Simulation summary

crystal	case	method	remark	result
a Ga dangling bond (backed by two As and one O) near the interface of Al2O3 on Ga-terminated GaAs(001)	0.8 Å into the GaAs from interface 1, the upper cation-terminated (001) face of GaAs against Al2O3, total charge -1, reaction: Ga-H + H in a bond of the channel → bare Ga + H2	DFT (r2SCAN)	one path at one site in one model; the H2 is bound to the site; an end point may not be fully relaxed; the path dips below its start; not checked against measurements	E_a (forward) 1.00 eV; total-energy change from initial to final state 0.86 eV
Si(110)/SiO2 interface	Si dangling bond (backed by three Si, a centre of the Pb family) near the interface, 0.9 Å into the Si from interface 1, total charge 0, reaction: Si• + H2 → Si-H + H	hybrid DFT (HSE06)	one path at one site in one model; the released atom ends up bonded, not free; this method missed its lab check	E_a (forward) 0.97 eV; reverse energy barrier 0.88 eV; total-energy change from initial to final state 0.10 eV
N-vacancy defect near the interface of an amorphous Al2O3 film on amorphous Si3N4	0.3 Å into the amorphous Si3N4 from interface 1, total charge +2, reaction: H in the N vacancy → the vacancy + H on a nearby anion	hybrid DFT (HSE06)	one path at one site in one model; not checked against measurements	E_a (forward) 1.19 eV; reverse energy barrier 2.84 eV; total-energy change from initial to final state -1.66 eV
an O vacancy near the interface of amorphous La2O3 on amorphous HfO2	0.5 Å into the amorphous La2O3 from interface 1, total charge +1, reaction: H in the O vacancy → the vacancy + H on a nearby anion	DFT (r2SCAN)	one path at one site in one model; may include a change elsewhere in the stack; a lower spin state wasn't relaxed; not checked against measurements	E_a (forward) 3.02 eV; reverse energy barrier 0.46 eV; total-energy change from initial to final state 2.55 eV
a Ge dangling bond (backed by two Si and one Ge) near the interface of SiO2 on relaxed Si0.5Ge0.5(001)	0.5 Å into the Si0.5Ge0.5 from interface 2, total charge 0, reaction: Ge• + H2 → Ge-H + H	DFT (r2SCAN)	one path at one site in one model; the released atom ends up bonded, not free; more than one step, with one saddle converged; the same calculation in HSE06 missed its lab check	E_a (forward) 1.48 eV
Si•(Si₂Ge) dangling bond near the HfO2/SiO2/Si0.75Ge0.25(001) interface with the Si0.75Ge0.25 held to the Si in-plane lattice	0.4 Å into the Si0.75Ge0.25 from interface 1, the upper (001) face of Si0.75Ge0.25 against SiO2, total charge +1, reaction: Si-H + H on an anion → bare Si + H2	DFT (r2SCAN)	one path at one site in one model; the reactants have a lower arrangement; the same calculation in HSE06 missed its lab check	E_a (forward) 1.05 eV; total-energy change from initial to final state 0.10 eV
an O vacancy near the interface of SiO2 on the polar faces of 4H-SiC	0.9 Å into the amorphous SiO2 from interface 1, the Si face, (0001), of 4H-SiC against SiO2, total charge 0, reaction: Si-Si + H2 → Si-H + H-Si	HISS	one path at one site in one model; may include a change elsewhere in the stack; not checked against measurements	E_a (forward) 1.60 eV; reverse energy barrier 2.77 eV; total-energy change from initial to final state -1.18 eV
O vacancy in the vicinity of the a-InGaZnO4/a-SiO2 interface (model no. 2)	2.1 Å into the amorphous InGaZnO4 from interface 2, total charge +2, reaction: H in the O vacancy + H on a nearby anion → the vacancy + H2	HISS	one path at one site in one model; an end point may not be fully relaxed; not checked against measurements	E_a (forward) 1.13 eV; reverse energy barrier 0.09 eV; total-energy change from initial to final state 1.04 eV
a Si dangling bond (backed by three Si) near the interface of Si2N2O on Si(001)	1.0 Å into the Si from interface 2, total charge -1, reaction: Si-H → H in one of that atom's back bonds	hybrid DFT (HSE06)	one path at one site in one model; a carrier stays in the bands, so the reacting atoms have another charge; this method missed its lab check	E_a (forward) 1.70 eV; reverse energy barrier 0.27 eV; total-energy change from initial to final state 1.43 eV
missing O atom near the interface of an Al2O3 film on Si(001)	0.2 Å into the amorphous Al2O3 from interface 1, the upper (001) face of Si against Al2O3, total charge +1, reaction: H in the O vacancy → the vacancy + H on a nearby anion	HISS	one path at one site in one model; more than one step, with one saddle converged; not checked against measurements	E_a (forward) 2.21 eV; reverse energy barrier 2.18 eV
an O vacancy near the interface of amorphous Al2O3 on amorphous InGaZnO4	2.4 Å into the amorphous InGaZnO4 from interface 1, total charge +1, reaction: H in the O vacancy → the vacancy + H on a nearby anion	DFT (r2SCAN)	one path at one site in one model; the reactants have a lower arrangement; not checked against measurements	E_a (forward) 1.20 eV
O-vacancy defect near the interface of an amorphous HfO2 film on amorphous Al2O3	0.1 Å into the amorphous Al2O3 from interface 1, total charge 0, reaction: the O vacancy + H2 → 2 H on its cations	HISS	one path at one site in one model; more than one step, with one saddle converged; a lower spin state wasn't relaxed; not checked against measurements	E_a (forward) 1.04 eV; reverse energy barrier 2.43 eV
Si(001)/Si4O5N2 interface	Si dangling bond (backed by three Si, a model of the Pb1 centre) near the interface, 1.0 Å into the Si from interface 2, total charge 0, reaction: Si-H + HF → Si-F + H2	hybrid DFT (HSE06)	one path at one site in one model; not checked against measurements	E_a (forward) 1.41 eV; reverse energy barrier 1.82 eV; total-energy change from initial to final state -0.41 eV
missing O atom near the interface of noncrystalline Al2O3 with the β-Ga2O3(-201) surface	0.7 Å into the amorphous Al2O3 from interface 2, total charge 0, reaction: the O vacancy + H2 → 2 H on its cations	HISS	one path at one site in one model; not checked against measurements	E_a (forward) 0.33 eV; reverse energy barrier 2.26 eV; total-energy change from initial to final state -1.93 eV
a regular Si-Si bond near the interface of SiO2 on Si0.75Ge0.25(001) strained to Si	1.6 Å into the Si0.75Ge0.25 from interface 1, total charge 0, reaction: among the atoms of Si-Si + H2O, a step that breaks Si-Si and O-H and forms Si-O, Si-H and Si-O	r²SCAN+rVV10	one path at one site in one model; a more direct path may be much lower; not checked against measurements	E_a (forward) 2.28 eV; reverse energy barrier 2.02 eV
O-vacancy defect near the interface of an amorphous Al2O3 film on amorphous SiO2	0.6 Å into the amorphous Al2O3 from interface 1, total charge 0, reaction: the O vacancy + H2 → 2 H on its cations	r²SCAN+rVV10	one path at one site in one model; not checked against measurements	E_a (forward) 0.67 eV; reverse energy barrier 1.81 eV; total-energy change from initial to final state -1.14 eV
O-vacancy defect near the interface of an amorphous HfO2 film on amorphous InGa3Zn2O8	0.7 Å into the amorphous InGa3Zn2O8 from interface 1, total charge 0, reaction: the O vacancy + H2 → 2 H on its cations	RPBE	one path at one site in one model; an end point may not be fully relaxed; more than one step, with one saddle converged; not checked against measurements	E_a (forward) 1.38 eV
near-interface Si dangling bond with three N back-bonds at Si3N4 on both polar faces of GaN	1.0 Å into the amorphous Si3N4 from interface 2, the N face, (000-1), of GaN against Si3N4, total charge 0, reaction: Si-H + H2O → Si-OH + H2	DFT (r2SCAN)	one path at one site in one model; not checked against measurements	E_a (forward) 1.83 eV; reverse energy barrier 1.51 eV; total-energy change from initial to final state 0.32 eV
germanium dangling bond back-bonded to three germanium atoms near the interface of GeO2 with Ge(001)	0.9 Å into the Ge from interface 1, total charge 0, reaction: Ge-H + H2O → Ge-OH + H2	r²SCAN+rVV10	one path at one site in one model; not checked against measurements	E_a (forward) 1.75 eV
O-vacancy defect near the interface of an amorphous HfO2 film on amorphous In3GaZn2O8	6.4 Å into the amorphous In3GaZn2O8 from interface 1, total charge +1, reaction: H in the O vacancy → the vacancy + H on a nearby anion	hybrid DFT (HSE06)	one path at one site in one model; not checked against measurements	E_a (forward) 1.27 eV; reverse energy barrier 0.68 eV; total-energy change from initial to final state 0.60 eV
O-vacancy defect near the interface of an amorphous HfO2 film on amorphous InGaZn4O7	0.6 Å into the amorphous InGaZn4O7 from interface 1, total charge +2, reaction: H in the O vacancy + H on a nearby anion → the vacancy + H2	HISS	one path at one site in one model; not checked against measurements	E_a (forward) 0.84 eV
regular O atom near the interface of amorphous Al2O3 on ZnO(11-20)	3.1 Å into the amorphous Al2O3 from interface 1, total charge +1, reaction: O-H → H on another O, sought towards the channel's middle	DFT (r2SCAN)	one path at one site in one model; not checked against measurements	E_a (forward) 1.11 eV; reverse energy barrier 0.74 eV; total-energy change from initial to final state 0.37 eV
an O vacancy near the interface of La-doped HfO2/SiO2 on Si(001)	0.3 Å into the amorphous SiO2 from interface 3, the second interface of SiO2 with HfO2, total charge +1, reaction: H in the O vacancy → the vacancy + H on a nearby anion	DFT (r2SCAN)	one path at one site in one model; not checked against measurements	E_a (forward) 2.37 eV; reverse energy barrier 0.27 eV; total-energy change from initial to final state 2.10 eV
regular Zn-O bond near the a-Al2O3/a-InGaZn4O7 interface	0.2 Å into the amorphous Al2O3 from interface 1, total charge 0, reaction: among the atoms of Zn-O + HF, a step that breaks Zn-O, O-H, O-Al, Al-O, Al-O, Al-O, Al-O and F-H and forms Ga-O, O-Al, O-Al, O-Al, Al-O, Al-F, Al-O, Al-O, Al-O, Al-F, Al-O and O-H	r²SCAN+rVV10	one path at one site in one model; a more direct path may be much lower; an end point may not be fully relaxed; more than one step, with one saddle converged; the path dips below its start; not checked against measurements	E_a (forward) 0.25 eV
As dangling-bond centre with one As, one Ga and one In neighbour near the interface of Al2O3 and As-terminated In0.5Ga0.5As(001)	1.4 Å into the In0.5Ga0.5As from interface 2, the lower As-terminated (001) face of In0.5Ga0.5As against Al2O3, total charge 0, reaction: among the atoms of As• + HCl, a step that breaks As-H and forms As-H	r²SCAN+rVV10	one path at one site in one model; a more direct path may be much lower; not checked against measurements	E_a (forward) 1.46 eV; reverse energy barrier 1.57 eV
a Si dangling bond (backed by three C) near the interface of Al2O3 on 4H-SiC(0001)	0.9 Å into the 4H-SiC from interface 1, the Si face, (0001), of 4H-SiC against Al2O3, total charge 0, reaction: Si• + H2 → Si-H + H	LC-ωPBE	one path at one site in one model; a doubtful saddle; no saddle lies above both ends; the same calculation in HSE06 missed its lab check	E_a (forward) 0.16 eV
V_N near the Al2O3/GaN(0001) interface	6.2 Å into the GaN from interface 2, the N face, (000-1), of GaN against Al2O3, total charge +2, reaction: H in the N vacancy → the vacancy + H on a nearby anion	DFT (r2SCAN)	one path at one site in one model; not checked against measurements	E_a (forward) 2.23 eV
O vacancy near the interface of monoclinic HfO2 with its (001) face on amorphous SiO2	5.9 Å into the monoclinic HfO2 from interface 1, total charge +2, reaction: H in the O vacancy + H on a nearby anion → the vacancy + H2	hybrid DFT (HSE06)	one path at one site in one model; the reactants have a lower arrangement; not checked against measurements	E_a (forward) 0.96 eV; total-energy change from initial to final state 0.87 eV
an N dangling bond (backed by two Si) near the interface of Si3N4 on Si(001)	0.1 Å into the Si from interface 2, total charge +1, reaction: N-H → bare N + H in a nearby bond	DFT (r2SCAN)	one path at one site in one model; a carrier stays in the bands, so the reacting atoms have another charge; not checked against measurements	E_a (forward) 2.46 eV